{"formula": "CrRuSbO7", "sg": "#4", "xc": "r2SCAN+U+rVV10", "largest atomic magnetic moment [Bohr magnetons]": 2.41, "net magnetization [T]": 0.00, "spin polarization ratio at the Fermi energy (absolute value) [%]": 0.00, "energy gain of the FM state over the most stable alternative spin configuration [meV per magnetic atom]": -15}
{"formula": "MnFe4N5", "sg": "I-4m2", "xc": "r2SCAN", "largest atomic magnetic moment [Bohr magnetons]": 3.17, "net magnetization [T]": 0.00, "spin polarization ratio at the Fermi energy (absolute value) [%]": 0.00, "energy gain of the FM state over the most stable alternative spin configuration [meV per magnetic atom]": -243}
{"formula": "Sc2HfN", "sg": "P63/mmc", "xc": "r2SCAN", "largest atomic magnetic moment [Bohr magnetons]": 0.20, "net magnetization [T]": 0.00, "spin polarization ratio at the Fermi energy (absolute value) [%]": 0.00, "energy gain of the FM state over the most stable alternative spin configuration [meV per magnetic atom]": -7}
{"formula": "YSnVS5", "sg": "#11", "xc": "r2SCAN+rVV10", "remark": "the magnetic order is undecided", "largest atomic magnetic moment [Bohr magnetons]": 1.99, "net magnetization [T]": 0.00, "spin polarization ratio at the Fermi energy (absolute value) [%]": 0.00, "energy gain of the FM state over the most stable alternative spin configuration [meV per magnetic atom]": -14}